{"formula": "gas-phase reaction WCl5(SH) → WCl5 + SH", "xc": "PBE0-D3(BJ)", "d(W-S) to the leaving ligand in the reactant [Å]": 2.365, "total Mayer-Wiberg bond order to the leaving ligand": 1.08, "relaxed force constant of the cleaved bond, before cleavage [N/m]": 208, "total Bader charge of the departing ligand in the reactant complex [e]": -0.26, "vertical electronic dissociation energy (unrelaxed fragments) [kJ mol⁻¹]": 240}